[HISS] gallium mononitride, W_i, net spin 0 μB at charge +4 and 1 μB at charge +3, in a metastable form at charge +3 (remark: such values missed their lab check): photoluminescence linewidth at 0 K for recombination of a valence-band hole with the defect in charge state +3 = 0.42 eV
[HSE] beta-Si3N4 (space group P63/m), interstitial C, net spin 1 μB at charge -1 and 0 μB at charge -2, in a metastable form at charge -1 (remark: such values missed their lab check): 0 K emission peak width (FWHM) for capture of a CBM electron by the -1 charge state = 0.44 eV, photoluminescence linewidth at 0 K for recombination of a valence-band hole with the defect in charge state -2 = 0.61 eV